As measured, GeSSe (α) has a density of 4 g/cm³. GeSSe (P21/m) was studied in PBE+D3(BJ), where its unit-cell edge length a equals 5.837 Å, its unit cell dimension b equals 3.505 Å, its c-axis lattice parameter equals 6.068 Å, its calculated density equals 4.914 g/cm³, its mean nearest-neighbor separation equals 2.461 Å and its ∠(a, c) of the conventional cell equals 90.64 deg.
Within PBEsol, substitutional O on the F site (OF) in rutile-type manganese(II) fluoride (1 out of 16) is found to have a unit-cell edge length a of 4.820 Å, a c-axis lattice parameter of 3.238 Å, an average distance from the dopant site to its 3 nearest neighbors of 1.911 Å and a relative change in volume per atom of -2.491 %.
Within PBEsol, substitutional B on the C site (BC) (site 3 of 3) in Si4C3Ge (Pm) (B doping level: 8.33%) is found to have a unit-cell edge length a of 5.460 Å, a unit cell dimension b of 3.175 Å, a c-axis lattice parameter of 5.804 Å, an average distance from the dopant site to its 4 nearest neighbors of 1.959 Å and a relative change in volume per atom of 0.898 %.
Substitutional As on the C site (AsC) (site 3 of 5) in TaSi4C5 (P3m1) (1 out of 20) was studied in r2SCAN, where its unit-cell edge length a equals 3.154 Å, its c-axis lattice parameter equals 13.32 Å, its average distance from the dopant site to its 4 nearest neighbors equals 2.300 Å and its relative change in volume per atom equals 2.937 %.
MgZnGe2O6 (R3) was studied in PBE, where its unit-cell edge length a equals 5.025 Å and its c-axis lattice parameter equals 14.02 Å.
Within r2SCAN, substitutional In on the Ag site (InAg) in B11 ZrAg (P4/nmm) (1 out of 16) is found to have a unit-cell edge length a of 3.492 Å, a c-axis lattice parameter of 6.618 Å, an average distance from the dopant site to its 14 nearest neighbors of 3.162 Å and a relative change in volume per atom of 0.847 %.
Within PBEsol, hafnium aluminum nitride (Hf3AlN) (Cmcm) is found to have a unit-cell edge length a of 3.281 Å, a unit cell dimension b of 11.28 Å and a c-axis lattice parameter of 8.812 Å.
Within PBEsol, zirconium tin sulfide (ZrSn3S8) (R-3m) is found to have a unit-cell edge length a of 7.319 Å and a c-axis lattice parameter of 17.88 Å.
Within PBEsol, substitutional Au on the Cd site (AuCd) in cadmium sulfide (CdS) (R3m) ((111)-oriented, in-plane biaxial strain of -0.75%, 1 of 16 sites doped) is found to have a unit-cell edge length a of 4.094 Å, a c-axis lattice parameter of 10.09 Å, an average distance from the dopant site to its 4 nearest neighbors of 2.451 Å and a relative change in volume per atom of -0.491 %.
TaNb2CN2 (C2) (+2.4% biaxial strain in the (100) plane, indexed on the ordered cell) was studied in LDA, where its unit-cell edge length a equals 6.315 Å, its unit cell dimension b equals 5.227 Å and its c-axis lattice parameter equals 4.193 Å.
Substitutional Al on the Si site (AlSi) (next to 2 Co and 2 Ni) in cobalt nickel silicide (Co3Ni2Si10) (C2/m) (Al doping level: 3.33%) was studied in PBE, where its unit-cell edge length a equals 12.61 Å, its unit cell dimension b equals 3.800 Å, its c-axis lattice parameter equals 9.354 Å, its average distance from the dopant site to its 4 nearest neighbors equals 2.396 Å and its relative change in volume per atom equals 0.509 %.
Ge substituting for N in Al3NO3 (R-3m) (1 in 4) was studied in PBEsol, where its unit-cell edge length a equals 5.714 Å, its c-axis lattice parameter equals 14.65 Å, its average distance from the dopant site to its 4 nearest neighbors equals 2.256 Å and its relative change in volume per atom equals 7.505 %.